{"compound": "hexagonal GaAlSi2As2", "space_group": "No. 186", "method": "r²SCAN+rVV10", "volume per atom [Å3/atom]": 21.8}
{"compound": "PbSiAsO6", "space_group": "P312", "method": "r²SCAN+rVV10, from the Fermi surface", "average unscreened plasma frequency [eV]": 3.00}